Computed values

Compound	Case	Functional	Remark	Reactive adsorption energy from the gas (negative if exothermic) [eV]
CF2 adsorbate on a hydroxylated Y2O3(111) surface (bixbyite structure) with a bridging OH coverage of 3.1 per nm²	coverage 0.52 per nm², reacted: split into CO (with O from the surface, on Y) and 2 × F (on Y), 2 C-F bonds opened	r2SCAN+rVV10	not checked against measurements; other products may be lower	-5.27
(benzene)(1,3-cyclohexadiene)ruthenium adsorbed on Mo(110), with half a layer of O in threefold hollows (2×1)	coverage 0.89 per nm², reacted: split into RuC6H8 (on Mo and O) and C6H6 (unbound), 6 Ru-C bonds opened	rev-vdW-DF2	not checked against measurements; other products may be lower	-2.02
SiCl4 on the monoclinic ZrO2(-111) facet, hydroxylated with 2.3 terminal and 2.3 bridging OH per nm² and carrying 2.3 H2O per nm²	coverage 0.75 per nm², reacted: split into SiCl3 (on O) and Cl (on Zr), 1 Si-Cl bond opened	ωB97M-V//r2SCAN+rVV10	not checked against measurements; other products may be lower	-2.46
NO on am-SiO2 with a surface Si-CH3 concentration of 4.1×10¹⁴ cm⁻²	coverage 0.69 per nm², reacted: CH3NO (with CH3 from the surface, on Si)	RPBE-D3//r2SCAN+rVV10	not checked against measurements; one small patch, and a learned potential made the glass; other products may be lower	-0.51
WCl5 adsorbed on hydroxylated monoclinic HfO2(-111), with 2.3 terminal OH and 2.3 bridging OH per nm²	coverage 0.76 per nm², reacted: split into WCl4 (on Hf and O) and Cl (on Hf), 1 W-Cl bond opened	ωB97M-V//r2SCAN+rVV10	not checked against measurements; other products may be lower	-3.80
SiMe3(OMe) adsorbed on bare cubic TaN(100), distorted	coverage 0.65 per nm², reacted: split into SiC3H9 (on N) and CH3O (on Ta), 1 Si-O bond opened	vdW-DF2	the same calculation in r2SCAN+rVV10 missed its lab check; the thin slab distorts; the surface is metastable, as it has a lower form; other products may be lower	-1.28
SiH3(NiPr2) adsorbed on the clean AlN(10-10) surface	coverage 1.08 per nm², reacted: split into SiC6H16N (on Al and N) and H (on Al), 1 Si-H bond opened	RPBE-D3//r2SCAN+rVV10	not checked against measurements; other products may be lower	-3.29
H2S on unpassivated, bare W(110)	coverage 0.88 per nm², reacted: split into S (on W) and 2 × H (on W), 2 S-H bonds opened	rev-vdW-DF2	the same calculation in r2SCAN+rVV10 missed its lab check; other products may be lower	-4.59